Simulation summary

orthorhombic O4SiTi (100) surface (Cmmm), 12.6 Å thick; TPSS; E_vac − E_CBM: 6.2 eV
BrCdCl3Mn, free-standing 2D crystal; DFT (PBE) (remark: doubtful); E_vac − E_CBM: 4.3 eV
InGaS2, sheet; DFT-LDA; E_vac − E_CBM: 4.6 eV
tetragonal S2Sn (110) surface (I-42d), 5.7 Å thick; HSEsol; E_vac − E_CBM: 3.8 eV; vs expt.: S2Sn (P-3m1): electron affinity = 4.16 eV (single crystal, 300 K, slight surface contamination, possible band bending, XPS and IPES)
AlAs3GaIn, thin (11-20)-oriented layer, film thickness ~8 Å, plane indexed on the ordered lattice, Sb replacing the outermost As atoms; DFT (PBE); E_vac − E_CBM: 3.8 eV
hexagonal C2SiTi (10-10) surface (P63mc), 14.0 Å thick; DFT (PBE); E_vac − E_CBM: 4.3 eV
CsCl-type RbBr (Pm-3m), (110) surface, 11.5 Å film; DFT (PBEsol); E_vac − E_CBM: 1.6 eV
trigonal ordered Cd0.5Zn0.5Se (11-20) surface (P3m1), 4.1 Å thick; DFT (PBE); E_vac − E_CBM: 3.5 eV
monoclinic CdGeI4 (Pm), free-standing 2D crystal, 2 layers thick; PBE+D3(BJ); E_vac − E_CBM: 4.0 eV
LiOH (P4/nmm), sheet, 1 layer; DFT-LDA; E_vac − E_CBM: 1.3 eV
WMoS4 (C2/m), sheet, 2 layers; DFT (PBE); E_vac − E_CBM: 4.1 eV
alpha-GeTe (11-20) surface, 8.3 Å thick; BLYP; E_vac − E_CBM: 3.7 eV; vs expt.: GeTe (R3m): electron affinity = 4.2 eV (2e+20 carriers per cm³, from Al-Al2O3-GeTe junction, tunnelling)
1T-PtSe2, free-standing 2D crystal, 2 layers thick; DFT (PBE); E_vac − E_CBM: 4.6 eV
tetragonal FeO6Ta2 (100) surface (P42/mnm), 4.8 Å thick; HSE06 hybrid DFT; E_vac − E_CBM: 4.5 eV
ScInO3 (R3c), (11-20) surface, 10.7 Å film; SCAN; E_vac − E_CBM: 3.9 eV
CdCl2-type Cl2Co (R-3m), free-standing 2D crystal, 2 layers thick; rVV10; E_vac − E_CBM: 6.1 eV
monoclinic S3Sb2 (C2/m), free-standing 2D crystal, 1-layer slab; r²SCAN+rVV10; E_vac − E_CBM: 4.7 eV
rhombohedral ordered Zn0.75Cd0.25Cl2 (R-3m), free-standing 2D crystal, 2 layers thick; r²SCAN+D3(BJ); E_vac − E_CBM: 3.2 eV
tetragonal AsBaCdF (100) surface (P4/nmm), 8.8 Å thick; DFT (PBEsol); E_vac − E_CBM: 2.6 eV
Bi4Sb2Te9 (C2/m), sheet, 1 layer; DFT-LDA; E_vac − E_CBM: 4.6 eV
3R-S2W, free-standing 2D crystal, 1-layer slab; HSE06 hybrid DFT; E_vac − E_CBM: 3.6 eV
monoclinic Al3NPSb (010) surface (Cm), 3.6 Å thick; DFT (PBEsol); E_vac − E_CBM: 3.9 eV
orthorhombic ordered Ge0.5Si0.5O2 (100) surface (Pmn21), 5.6 Å thick; HSE06@PBE; E_vac − E_CBM: 4.6 eV
rhombohedral PbSSnTe (11-20) surface (R3m), 8.8 Å thick; DFT (PBE); E_vac − E_CBM: 3.6 eV